Simulation summary

With r²SCAN, we obtain for LiFeCr2O8 (lithium iron chromium oxide) in #81 a net moment of 0.00 μB/atom.